Calculated properties

We ran r²SCAN+rVV10 on W2Te2SeS (space group P21/c) and found that its formation energy is -0.41 eV/atom.
We ran r²SCAN+rVV10 on Y5Ge3 (space group P63/mcm) and found that its shear modulus is 57 GPa and its Young's modulus is 137 GPa.
We ran r²SCAN+rVV10 on Tl3SbS3 (space group R3m) and found that its calculated least direct gap is 1.59 eV.
When cadmium beryllium telluride (Cd3BeTe4) (space group R3m) is calculated with r²SCAN+rVV10, the volume is 31.5 Å³/atom.
When nickel indium antimonide (Ni2InSb) (space group Pmma) is calculated with r²SCAN+rVV10, the density is 8.71 g/cm³, the energy above competing phases is 45 meV/atom, the cohesive energy is 4.00 eV/atom and the states at Fermi level is 0.38 per eV per atom.
We ran r²SCAN+rVV10 on strontium lead telluride (SrPbTe2) (space group P-3m1) and found that its volume is 35.7 Å³/atom.
We ran r²SCAN+rVV10 on Li2InGaTe2Se2 (space group C2) and found that its volume is 27.5 Å³/atom.
When the (010) surface of Sr5LaAlHf3Ge2O18 (space group Cm) (against: GaN) is calculated with r2SCAN meta-GGA (remark: a learned potential puts a cut that couldn't be used 0.20 J/m² lower), the semilocal ionisation energy is 6.73 eV and the semilocal electron affinity is 1.85 eV.
When Li5Be2Mo8Si14N32 (space group P-3m1) is calculated with r²SCAN+rVV10, the shear modulus is 97 GPa and the Young's modulus is 239 GPa.
When the W-Co-Zn compound WCo2Zn (space group Fm-3m) is calculated with r2SCAN meta-GGA, the bulk modulus is 238 GPa.
We ran r²SCAN+rVV10 on Cs8(SH)4(SeH)3F (space group Pm) (no spin) and found that its formation energy is -1.08 eV/atom.
When Nb6Si7As5 (space group P4mm) is calculated with r2SCAN meta-GGA, the shear modulus is 108 GPa and the Young's modulus is 265 GPa.
When niobium oxide (Nb36O37) (space group Cmmm) is calculated with r2SCAN meta-GGA, the shear modulus is 139 GPa and the Young's modulus is 354 GPa.
We ran r2SCAN meta-GGA on strontium tin selenide (Sr2SnSe3) (space group C2/c) and found that its density is 4.91 g/cm³, its energy above competing phases is 38 meV/atom and its cohesive energy is 4.10 eV/atom.
When the (1 1 0) facet of lithium magnesium aluminum telluride (LiMg2AlTe4) (space group I-42m) (against: water) is calculated with band alignment (HSE06, as a correction to r²SCAN+rVV10) (remark: about 0.4 eV less on a face of like energy), the margin for making oxygen at pH 7 by HSE06 is 1.04 eV and the limiting margin for splitting neutral water by HSE06 at the most stable face is 1.04 eV.
When zinc cobalt fluoride (ZnCo2F6) (space group P42/mnm) (ion: F, by: vacancy, directions: 3) is calculated with a learned potential (on structures that it relaxed and DFT didn't), the migration barrier for F by vacancies in all three directions, by a learned potential is 0.71 eV.